DFT results

When α-Co (P63/mmc, No. 194) (ε_[1-100] = +2%, uniaxial) is calculated with HSEsol (remark: doubtful: the cells may differ in a second way, such as a distortion that only some of them made, so their differences needn't come from the stated change), the D(E) averaged from about 0.2 eV below to about 0.2 eV above E_F is 0.530 states/eV per atom, the spin polarization near E_F is -61.22 %, the max. atomic spin moment m_s is 2.124 μB, the elastic strain energy is -65.90 meV/atom and the axial stress under uniaxial loading (tensile positive) is -2.687 GPa. In experiments on unstrained Co (P63/mmc), the ordered moment is 1.72 μB (for Co, 0 K, neutron diffraction).
When ordered Zr0.5Hf0.5Ru (P4/mmm, No. 123) is calculated with WC, the D(E) averaged from about 0.2 eV below to about 0.2 eV above E_F is 0.269 states/eV per atom and the average electron speed at the Fermi level is 5.144 10⁵ m/s.
We ran DFT (PBEsol) on RuAl5 (Pmmm) and found that its D(E) averaged from about 0.2 eV below to about 0.2 eV above E_F is 0.402 states/eV per atom, its direction-averaged Drude plasma frequency is 6.677 eV and its direction-averaged ρλ is 9.711 10⁻¹⁶ Ω m².
We ran DFT (PBEsol) on PbGe3C2 (P3m1, No. 156) (at 5 gigapascals) (remark: doubtful) and found that its D(E) averaged from about 0.2 eV below to about 0.2 eV above E_F is 0.179 states/eV per atom.
We ran TM on Nb2Mo3N5 (niobium molybdenum nitride) (P-6m2, No. 187) and found that its D(E) averaged from about 0.2 eV below to about 0.2 eV above E_F is 0.390 states/eV per atom.
When intermetallic Mg2Y3Zn (P-3m1, No. 164) is calculated with DFT (PBEsol), the D(E) averaged from about 0.2 eV below to about 0.2 eV above E_F is 1.172 states/eV per atom, the Hill shear modulus is 25.28 GPa, the VRH Young's modulus is 64.68 GPa, the C11 is 94.28 GPa, the C12 is 32.49 GPa and the C13 is 20.41 GPa.
When TiMoP (titanium molybdenum phosphide) (Pmmn, No. 59) is calculated with r2SCAN meta-GGA, the D(E) averaged from about 0.2 eV below to about 0.2 eV above E_F is 0.622 states/eV per atom.
We ran HSE06 hybrid DFT on TaNb3AsBi3 (Pmm2) and found that its D(E) averaged from about 0.2 eV below to about 0.2 eV above E_F is 0.194 states/eV per atom.
We ran DFT (PBEsol) on PtRhCuAl (P42/mmc) and found that its D(E) averaged from about 0.2 eV below to about 0.2 eV above E_F is 0.497 states/eV per atom, its Hill shear modulus is 79.70 GPa, its VRH Young's modulus is 213.2 GPa, its C11 is 367.1 GPa, its C12 is 106.1 GPa and its C13 is 183.8 GPa.
When LaNi3Cu2 (P6/mmm) is calculated with r²SCAN+rVV10, the D(E) averaged from about 0.2 eV below to about 0.2 eV above E_F is 0.546 states/eV per atom.
When intermetallic TiVAl2 (P4/mmm, No. 123) is calculated with r²SCAN+SOC, the D(E) averaged from about 0.2 eV below to about 0.2 eV above E_F is 0.622 states/eV per atom and the average electron speed at the Fermi level is 3.569 10⁵ m/s.
When intermetallic Zr3RuAl3Sn2 (P-62m, No. 189) is calculated with DFT (PBEsol), the D(E) averaged from about 0.2 eV below to about 0.2 eV above E_F is 0.620 states/eV per atom, the Hill shear modulus is 52.92 GPa, the VRH Young's modulus is 137.6 GPa, the C11 is 156.6 GPa, the C12 is 89.04 GPa and the C13 is 86.11 GPa.